At the DFT (r2SCAN) level, an O atom (bonded to 2 In and 1 Zn; 3.44 Å from the defect) at an O vacancy (charge +2; the missing O was bonded to 3 In; nearest metals In at 2.3 Å, In at 2.5 Å, In at 2.7 Å, In at 3.2 Å and Ga at 3.5 Å) in amorphous InGaZnO4 (cooled at 270 K/ps) (remark: such values missed their lab check; a learned potential made the glass) shows an electric quadrupole coupling constant C_Q of the O-17 nucleus of 4.81 MHz and an asymmetry parameter of the nuclear quadrupole interaction of 0.16.